orthorhombic ruthenium monophosphide (RuP) in Pnma, orthorhombic by r2SCAN meta-GGA => DOS near EF (about ±0.2 eV) 0.522 states/eV per atom
tetragonal GaCuPd2 in P4/mmm, tetragonal, (001)-plane biaxial strain: +1.6%, cell clamped out of plane by HISS => DOS near EF (about ±0.2 eV) 0.149 states/eV per atom, elastic strain energy 7.483 meV atom⁻¹, mean biaxial stress (tension positive) 5.176 GPa
Nb2PtPd3 in Pmm2, +0.75% biaxial strain in the (100) plane by DFT (PBEsol) => DOS near EF (about ±0.2 eV) 0.605 states/eV per atom, elastic strain energy 2.083 meV atom⁻¹, mean biaxial stress (tension positive) 3.051 GPa
YFeO3 in P4mm by DFT (PBEsol) (remark: not the ground state) => DOS near EF (about ±0.2 eV) 0.500 states/eV per atom, spin polarization near EF -58.51 %, largest atomic spin magnetic moment 3.610 μB, energy per atom referenced to the R-3c structure 171.5 meV atom⁻¹
tetragonal Al2Ga2Lu in I4/mmm, tetragonal, (001)-plane biaxial strain: +2%, cell clamped out of plane by WC => DOS near EF (about ±0.2 eV) 0.429 states/eV per atom
hexagonal PdYbAs in P-62m, hexagonal, under 6 GPa by LDA (VWN) => DOS near EF (about ±0.2 eV) 2.037 states/eV per atom
tetragonal ordered Sn0.625Si0.375 in P-4m2, tetragonal, +3.38% shear, axes [110] and [001] by BEEF-vdW => DOS near EF (about ±0.2 eV) 0.112 states/eV per atom
W2CrMo in P4/mmm by r2SCAN+rVV10 => DOS near EF (about ±0.2 eV) 0.480 states/eV per atom, average electron speed at the Fermi level 5.465 10⁵ m/s
tetragonal Al2In in I4/mmm, tetragonal by HSE06 hybrid DFT (remark: doubtful: it relaxed to a cell whose proportions differ from the given one's by over 8%) => DOS near EF (about ±0.2 eV) 0.375 states/eV per atom, average electron speed at the Fermi level 13.60 10⁵ m/s
CuAg6Bi2 in P-62m by AM05 (remark: doubtful: the k-mesh, or the interpolation on it, may be too coarse) => DOS near EF (about ±0.2 eV) 0.275 states/eV per atom
rhombohedral TcCsF6 in R-3m, rhombohedral by r2SCAN meta-GGA (remark: doubtful: a missing or small moment may come from starting with too little spin, or none) => DOS near EF (about ±0.2 eV) 2.011 states/eV per atom
trigonal MoRu3N2 in P3m1, trigonal, in the Ta3MoN2 lattice by MS1 (remark: doubtful: a control may not isolate what it is meant to, or may not be quite as described) => DOS near EF (about ±0.2 eV) 0.596 states/eV per atom
orthorhombic Ir2V in Cmcm, orthorhombic by HSE06 hybrid DFT => DOS near EF (about ±0.2 eV) 0.669 states/eV per atom
tetragonal RhZrHf4 in P4/mmm, tetragonal by MS2 => DOS near EF (about ±0.2 eV) 1.010 states/eV per atom
tetragonal Al4Ni3Co in P4/mmm, tetragonal by HSE06 hybrid DFT => DOS near EF (about ±0.2 eV) 0.213 states/eV per atom, spin polarization near EF 0.43 %, largest atomic spin magnetic moment 1.462 μB
trigonal VSn2S3Te3 in P3m1, trigonal by PBEsol+SOC => DOS near EF (about ±0.2 eV) 0.605 states/eV per atom, largest atomic spin magnetic moment 1.511 μB, magnitude of the largest atomic orbital magnetic moment 0.029 μB
hexagonal Ga6Al2Hf in P6/mmm, hexagonal by rSCAN (remark: doubtful: the k-mesh, or the interpolation on it, may be too coarse) => DOS near EF (about ±0.2 eV) 0.388 states/eV per atom
monoclinic Ru6Mo in C2/m, monoclinic, biaxial ε∥ = -1.6%, (001) plane by DFT (PBEsol) => DOS near EF (about ±0.2 eV) 1.022 states/eV per atom, elastic strain energy 13.22 meV atom⁻¹, mean biaxial stress (tension positive) -9.618 GPa
cubic Cu4IrMo in F-43m, cubic by r2SCAN meta-GGA => DOS near EF (about ±0.2 eV) 0.732 states/eV per atom, Hill shear modulus 93.00 GPa, aggregate Young's modulus Y (VRH) 246.4 GPa, second-order elastic constant C11 378.2 GPa, second-order elastic constant C12 162.2 GPa, second-order elastic constant C44 84.16 GPa
trigonal Ni3Pt2Ge4 in P3m1, trigonal by r2SCAN meta-GGA => DOS near EF (about ±0.2 eV) 0.452 states/eV per atom, Hill shear modulus 50.21 GPa, aggregate Young's modulus Y (VRH) 136.6 GPa, second-order elastic constant C11 222.3 GPa, second-order elastic constant C12 134.5 GPa, second-order elastic constant C13 123.7 GPa
tetragonal SnInMgSb in P4mm, tetragonal by r2SCAN meta-GGA (remark: doubtful) => DOS near EF (about ±0.2 eV) 0.363 states/eV per atom, average electron speed at the Fermi level 10.10 10⁵ m/s
monoclinic ReVSe4 in Cm, monoclinic, under 4 GPa by r2SCAN+rVV10 => DOS near EF (about ±0.2 eV) 0.333 states/eV per atom
monoclinic HfVSe3Te in Pm, monoclinic by r2SCAN+D3(BJ) => DOS near EF (about ±0.2 eV) 0.384 states/eV per atom, largest atomic spin magnetic moment 1.590 μB
tetragonal Cu8Ru in I4/mmm, tetragonal by DFT-LDA => DOS near EF (about ±0.2 eV) 0.676 states/eV per atom